Computed values

Within PBE, In3Al2GaZn3O12 (Cm) is found to have a mean nearest-neighbour (NN) distance of gallium for a coordination number of 5 of 1.977 Å and a mean nearest-neighbour (NN) distance of aluminum for a coordination number of 5 of 1.892 Å.

Within WC, a free-standing 2D crystal of ordered GaTe0.25Se0.25S0.5 is found to have a computed electronic band gap of 1.96 eV.